Simulation summary

* InGaZnO4 in the amorphous state, In atom (bonded to 6 O; 2.56 Å from the defect) at interstitial H (charge +1; as a hydroxyl; nearest metals Zn at 2.5 Å, In at 2.6 Å, Ga at 3.0 Å, In at 3.0 Å and In at 3.2 Å): r2SCAN meta-GGA (remark: such values missed their lab check, which had only other elements; a learned potential made the glass; includes a lasting rearrangement of the glass) indium-115 quadrupolar coupling C_Q 132 MHz, EFG tensor asymmetry 0.49
* 4H-SiC in P63mc, vacancy of C, in its lowest form at each charge: DD-r2SCAN (remark: not checked against measurements) ε(+1/+2) − Ev 1.78 eV, rate of change with pressure of ET − EV for the (+2/+1) level -6 meV/GPa, pressure coefficient of EC − ε(+2/+1) 9 meV/GPa
* gaseous AlH2(NHtBu), name: (tert-butylamido)dihydridoaluminium: binary-encounter-Bethe (BEB) theory on Hartree-Fock orbitals with an ωB97M-V threshold (remark: not checked against measurements) total EI cross section (10 eV) 0.170 Å², total EI cross section (12 eV) 0.568 Å², total EI cross section (15 eV) 2.06 Å², total EI cross section (20 eV) 5.84 Å², total EI cross section (30 eV) 11.3 Å², total EI cross section (50 eV) 15.6 Å²
* hydroxylated m-ZrO2(-111), bridging OH coverage 4.5 nm⁻², reaction O-H* + Zr(NMe2)4 → O-Zr(NMe2)3* + HNMe2 (Zr(NMe2)4 = tetrakis(dimethylamido)zirconium), cell footprint 1.33 nm²: r2SCAN+rVV10 (remark: not checked against measurements) reaction energy to the adsorbed products, relative to the separated reactants -3.37 eV, reaction energy to the fully separated products, referenced to the separated reactants -3.25 eV, by-product desorption energy 0.12 eV
* a-TiO2 slab with 4.1 surface OH per nm², H2O adsorbed on a full inhibitor layer of acetic acid (bound by AcOH + OH* → C2H3O2* + H2O; 4.1 per nm²), cell footprint 1.46 nm²: r2SCAN+rVV10 (remark: this method missed its lab check on layers' densities and losses; includes a rearrangement of the surface; one patch of a glass that a learned potential made) ΔE_ads for the molecularly adsorbed state (negative = stable) -0.72 eV
* a 3-layer stack of WS2 in AbA BcB CbC stacking, sites lettered from the bottom, anions in capitals: r2SCAN+rVV10 interlayer distance between the facing atomic planes of layers 1 and 2 from the bottom 3.127 Å, interlayer distance between the facing atomic planes of layers 2 and 3 from the bottom 3.134 Å
* gaseous SiMe2Cl, name: chlorodimethylsilicon: PBE0-D3(BJ)//ωB97X-D3(BJ) (remark: not checked against measurements) vertical IE 7.89 eV, adiabatic ionization potential 6.76 eV, vertical first electron affinity 0.64 eV, vertical electron detachment energy of the anion 2.04 eV
* formation of RhOCl3 and N2 from RhCl3 and N2O by gas-phase O-atom transfer: transition-state theory with Eckart tunneling on ωB97M-V//ωB97X-D3(BJ) (remark: this method missed its lab check on rates; a ground state's spin is unsure) log10 rate constant (cm3 molecule-1 s-1, 100 °C, high-P limit) -27.7, log10 rate constant (cm3 molecule-1 s-1, 200 °C, high-P limit) -24.5, log10 rate constant (cm3 molecule-1 s-1, 300 °C, high-P limit) -22.4, log10 rate constant (cm3 molecule-1 s-1, 400 °C, high-P limit) -20.9
* NiCl2(10-14) surface, ligand transfer Cl* + CF3COOH → CF3COO* + HCl, which hands CF3COO to a top Ni atom (originally bonded to 5 Cl), simulation cell with a 1.44 nm² cross-section parallel to the surface: rev-vdW-DF2//r2SCAN+rVV10 (remark: r2SCAN+rVV10 missed its lab check on barriers; a lower path may exist) Ea from the adsorbed state 1.04 eV, transition-state energy vs. reactants at infinite separation 0.25 eV, reverse barrier height referenced to the adsorbed products 0.05 eV, overall barrier including desorption (largest rise from any state to a later one) 1.40 eV
* a-HfO2 slab with 6.7 surface OH per nm², reaction O-H* + MoO2Cl2 → O-MoO2Cl* + HCl at a full inhibitor layer of acetylacetone (enol) (bound by Hacac + OH* → C5H7O2* + H2O; 3.3 per nm²), 10 Pa gas pressure, 1.19 nm² cell: transition-state theory on optB88-vdW//r2SCAN+rVV10 (remark: not checked against measurements; from a constrained structure, not a true saddle; one patch of a glass that a learned potential made; with estimated vibrations) log10(net TOF / s⁻¹) at 250 °C, without competing reactions -3.2, log10(net TOF / s⁻¹) at 400 °C, without competing reactions -2.7, log10(net TOF / s⁻¹) at 550 °C, without competing reactions -2.3
* free-standing single layer of BiOCl with one Bi atom missing: rev-vdW-DF2 (remark: the same atoms are lower as another defect; its spin or shape changed in this method; such values missed their lab check) ε(-1/0) − Ev 0.31 eV, Ec − ε(-1/0) 2.45 eV, position of the 0/-1 defect transition level relative to E_vac -7.35 eV
* V_O near the a-SiO2/a-InGaZnO4 interface, model 2, 0.5 angstroms inside the InGaZnO4 (amorphous) from interface 2: HSE06 hybrid DFT (remark: one site in one model; shallow levels aren't counted; the defect moves or rebonds away from this site; a lower structure may be missing) q for E_VBM ≤ EF ≤ E_CBM in a-InGaZnO4 2 e
* clean Ru(0001) surface, tetrakis(tert-butoxo)hafnium adsorbed on a full inhibitor layer of pyridine (bound by pyridine → pyridine*; 2.5 per nm²), cell footprint 1.57 nm²: r2SCAN+rVV10 (remark: not checked against measurements) ΔE_ads for the molecularly adsorbed state (negative = stable) -1.23 eV
* pair of bare Cu(111) and, as its reference, amorphous SiO2 with 4.1 OH/nm², initial uptake of trichloro(cyclopentadienyl)hafnium after the inhibitor butanethiol (100 Pa; a full layer wherever it stays), under 10 Pa of precursor: transition-state theory on r2SCAN+rVV10 (no better than guessing on published processes) (remark: this method missed its lab check on sticking probabilities; first steps on ideal surfaces, not a film's selectivity; one patch of a glass that a learned potential made; the limits are for a further step that takes 1 s or no time; the slab has a lower form; this approach missed its lab check on selectivity; uptake on Cu(111) is rough; uptake on SiO2 may be too low) lower bound on the orders of magnitude by which uptake is faster on Cu(111) than on SiO2 at 150 °C -46.0, lower bound on the orders of magnitude by which uptake is faster on Cu(111) than on SiO2 at 250 °C -37.0, upper bound on log10 of the uptake-rate ratio, Cu(111) to SiO2, at 150 °C -41.5, upper bound on log10 of the uptake-rate ratio, Cu(111) to SiO2, at 250 °C -33.3
* dissociation of adsorbed Rh(CH2CHCH2)(CO)2 into adsorbed Rh(CH2CHCH)(CO)2 and an adsorbed H atom on Si-terminated MnP-type RhSi(011) (axes b < a < c): harmonic transition-state theory on rev-vdW-DF2 (remark: this method missed its lab check on barriers; a lower path, on which other bonds change too, may exist) log10(kf/s⁻¹) at 200 °C 1.0, log10(kf/s⁻¹) at 300 °C 3.3, log10(kf/s⁻¹) at 400 °C 4.9, base-10 logarithm of the per-site reverse rate constant in s⁻¹ at 300 °C and unit coverages 2.1, log10 of the reactive sticking probability at 300 °C 0.0
* first-order saddle point on the gas-phase potential energy surface for WF6 + cyclo[NHSiH2NHSiH2] → W(NHSiH2NHSiH2F)F5, singlet path; second reactant: a molecular model of a silazane ring of two Si; surface modeled: silicon nitride: ωB97X-D3(BJ) absolute frequency of the imaginary mode 105 cm-1, Hirshfeld group charge Q of the atoms originating from the first reactant -0.09 e